DFT results

## HfZrO$_{4}$ (space group Pc), ($\mathrm{La_{Zr}}$–$\mathrm{Al_{Zr}}$) defect complex, polar orthorhombic phase, Hf and Zr in alternate (001) planes, charge -1, spin 1/2, about C1 symmetry, nucleus: Hf with 7 O at 2.05 to 2.30 Å, 2.14 Å from the atom with the most spin
r²SCAN on HSE06 geometries results
remark: this charge is never the stable one; the isotropic part lacks core polarization
isotropic component of the ¹⁷⁷Hf hyperfine tensor: 5.61 MHz
¹⁷⁷Hf anisotropic hyperfine parameter b (A∥ = a + 2b): 3.15 MHz

## amorphous In-Ga-Zn oxide (In:Ga:Zn = 1:3:6), O atom (of those within 4 Å) whose 1s level changes most at an O vacancy (charge +2)
LAK with a full core hole on r²SCAN geometries results
remark: such values missed their lab check; a learned potential made the glass; some sites aren't minima in HSE06; most sites include a lasting rearrangement of the glass
average O K-edge NEXAFS onset energy (3 sites each bonded to 1 Ga and 2 Zn, 0.25 Mb cross-section criterion, 1 eV broadening, aligned using the experimental ZnO peak): 531.76 eV
average O K-edge NEXAFS onset energy (6 sites each bonded to 1 Ga and 3 Zn, 0.25 Mb cross-section criterion, 1 eV broadening, aligned using the experimental ZnO peak): 532.23 eV
photon energy at which the O K-edge absorption cross-section rises to 0.25 Mb (mean of the 4 sites where the absorber is bonded to 1 In, 1 Ga and 1 Zn, 1 eV broadening, calibrated on the experimental ZnO peak): 531.56 eV
photon energy at which the O K-edge absorption cross-section rises to 0.25 Mb (mean of the 7 sites where the absorber is bonded to 1 In, 1 Ga and 2 Zn, 1 eV broadening, calibrated on the experimental ZnO peak): 532.20 eV
average O K-edge NEXAFS onset energy (3 sites each bonded to 1 In and 3 Zn, 0.25 Mb cross-section criterion, 1 eV broadening, aligned using the experimental ZnO peak): 531.70 eV
photon energy at which the O K-edge absorption cross-section rises to 0.25 Mb (mean of the 3 sites where the absorber is bonded to 4 Zn, 1 eV broadening, calibrated on the experimental ZnO peak): 531.90 eV

## amorphous In2O3, In atom (bonded to 6 O; 3.08 Å from the defect) at an O vacancy (charge +2; the missing O was bonded to 4 In; nearest metals In at 2.4 Å, In at 2.4 Å, In at 2.4 Å, In at 2.5 Å and In at 3.1 Å)
HSE06 on r²SCAN geometries results
remark: such values missed their lab check, which had only other elements; a learned potential made the glass; the sign means little, as η is near 1
¹¹⁵In quadrupolar coupling constant C_Q: 157 MHz

## GaAs, $\mathrm{Hf_{Ga}}$, charge-neutral paramagnetic centers with 1 unpaired electron, N$_{def}$ = 1×10^20 cm^-3
r²SCAN + T-matrix and Boltzmann transport results
remark: this method missed its lab check; leaves out scattering by the defect's spin or reorientation; the force constants are rough; sensitive to a small gap between the defect's levels
average inverse relaxation time for phonon-defect scattering at 0.5 THz: 0.15 ns⁻¹
average inverse relaxation time for phonon-defect scattering at 1 THz: 3.1 ns⁻¹
average inverse relaxation time for phonon-defect scattering at 1.5 THz: 90 ns⁻¹
average inverse relaxation time for phonon-defect scattering at 2 THz: 84 ns⁻¹
average inverse relaxation time for phonon-defect scattering at 3 THz: 55 ns⁻¹
average inverse relaxation time for phonon-defect scattering at 4 THz: 9.0 ns⁻¹